Q: What does DFT (PBEsol) give for ordered AlAs0.4Sb0.6 [#160]?
A: The bulk modulus is 59 GPa.

Task: estimate the HSE06 hybrid DFT result for Ga2AlAg3O6 [#12].
Answer: formation energy -1.43 eV per atom